Formula & Symmetry & Theory & Result & measured \\
\hline
Cs2NiPu3O12 & R-3m & r2SCAN shifted to the HSE06 gap & static refractive index n(0) 2.29; electronic dielectric constant 5.22; real part of the complex refractive index at 589 nm 2.58; Δn(λ → ∞) 0.065; refractive-index anisotropy at 589 nm 0.365; threshold energy for direct absorption of 1 per micrometer 2.19 eV & - \\
Sr2YbSbO6 & P21/c & r2SCAN shifted to the HSE06 gap & static refractive index n(0) 1.76; electronic dielectric constant 3.10; real part of the complex refractive index at 589 nm 1.78; Δn(λ → ∞) 0.013; refractive-index anisotropy at 589 nm 0.015; Abbe's number 77 & - \\
MnAu$_2$(CN)$_8$·8H$_2$O & P-1 & r2SCAN+rVV10 shifted to the HSE06 gap & static refractive index n(0) 1.61; electronic dielectric constant 2.58; real part of the complex refractive index at 589 nm 1.63; Δn(λ → ∞) 0.210; refractive-index anisotropy at 589 nm 0.228; Abbe's number 37 & - \\
La$_5$Li$_5$Si$_4$N$_{12}$ & P-4b2 & r2SCAN shifted to the HSE06 gap & static refractive index n(0) 2.30; electronic dielectric constant 5.31; real part of the complex refractive index at 589 nm 2.40; Δn(λ → ∞) 0.026; refractive-index anisotropy at 589 nm 0.034; Abbe's number 19 & - \\
C$_{12}$H$_8$CdI$_2$N$_4$O & P2$_1$ & r2SCAN+rVV10 shifted to the HSE06 gap & static refractive index n(0) 1.87; electronic dielectric constant 3.48; real part of the complex refractive index at 589 nm 1.95; Δn(λ → ∞) 0.318; refractive-index anisotropy at 589 nm 0.384; Abbe's number 12 & - \\
MnMgTe$_2$ & P-4m2 & r2SCAN+rVV10 shifted to the HSE06 gap & static refractive index n(0) 2.37; electronic dielectric constant 5.63; real part of the complex refractive index at 589 nm 2.54; Δn(λ → ∞) 0.028; refractive-index anisotropy at 589 nm 0.044; Abbe's number 10 & - \\
MnPO$_4$ & C2/c & r2SCAN+U shifted to the HSE06 gap & static refractive index n(0) 1.91; electronic dielectric constant 3.64; real part of the complex refractive index at 589 nm 1.99; Δn(λ → ∞) 0.223; refractive-index anisotropy at 589 nm 0.250; threshold energy for direct absorption of 1 per micrometer 2.76 eV & MnPO4 (purpurite, Pnma): refractive index 1.85 (single crystal, at 589 nm, least principal value), size of the birefringence 0.07 (at 589 nm) \\
C$_{12}$H$_{17}$BrO$_2$ & P-1 & r2SCAN+rVV10 shifted to the HSE06 gap & static refractive index n(0) 1.66; electronic dielectric constant 2.76; real part of the complex refractive index at 589 nm 1.68; Δn(λ → ∞) 0.093; refractive-index anisotropy at 589 nm 0.101; Abbe's number 50 & - \\
UScCsSe$_5$ & Cmcm & r2SCAN+rVV10 shifted to the HSE06 gap & static refractive index n(0) 2.48; electronic dielectric constant 6.15; real part of the complex refractive index at 589 nm 2.71; Δn(λ → ∞) 0.161; refractive-index anisotropy at 589 nm 0.252; threshold energy for direct absorption of 1 per micrometer 2.21 eV & - \\
MnTl$_2$Cl$_4$ & P2$_1$/m & r2SCAN+U+rVV10 shifted to the HSE06 gap & static refractive index n(0) 1.94; electronic dielectric constant 3.77; real part of the complex refractive index at 589 nm 2.00; Δn(λ → ∞) 0.073; refractive-index anisotropy at 589 nm 0.082; Abbe's number 24 & - \\
Nd$_2$CeCs$_3$S$_6$ & C2/m & r2SCAN+rVV10 shifted to the HSE06 gap & static refractive index n(0) 2.02; electronic dielectric constant 4.07; real part of the complex refractive index at 589 nm 2.07; Δn(λ → ∞) 0.063; refractive-index anisotropy at 589 nm 0.074; Abbe's number 25 & - \\
HgBiCsTe$_3$ & Cmcm & r2SCAN shifted to the HSE06 gap with spin–orbit coupling & static refractive index n(0) 3.64; electronic dielectric constant 13.3; real part of the complex refractive index at 589 nm 3.67; Δn(λ → ∞) 1.053; refractive-index anisotropy at 589 nm 1.153; threshold energy for direct absorption of 1 per micrometer 0.92 eV & - \\
Pu$_2$YK$_3$O$_9$ & P-3m1 & r2SCAN shifted to the HSE06 gap & static refractive index n(0) 2.14; electronic dielectric constant 4.56; real part of the complex refractive index at 589 nm 2.27; Δn(λ → ∞) 0.020; refractive-index anisotropy at 589 nm 0.030; threshold energy for direct absorption of 1 per micrometer 2.83 eV & - \\
ScNiF$_5$ & C2/c & r2SCAN+U shifted to the HSE06 gap & static refractive index n(0) 1.53; electronic dielectric constant 2.33; real part of the complex refractive index at 589 nm 1.54; Δn(λ → ∞) 0.053; refractive-index anisotropy at 589 nm 0.056; Abbe's number 63 & - \\
RbC$_4$O$_2$N$_2$H$_3$S & C2/m & r2SCAN shifted to the HSE06 gap & static refractive index n(0) 1.80; electronic dielectric constant 3.24; real part of the complex refractive index at 589 nm 1.86; Δn(λ → ∞) 0.400; refractive-index anisotropy at 589 nm 0.465; Abbe's number 19 & - \\
Na4Tl3AgO8 & C2/m & r2SCAN shifted to the HSE06 gap & static refractive index n(0) 2.24; electronic dielectric constant 5.00; real part of the complex refractive index at 589 nm 2.54; Δn(λ → ∞) 0.387; refractive-index anisotropy at 589 nm 0.439; threshold energy for direct absorption of 1 per micrometer 2.17 eV & - \\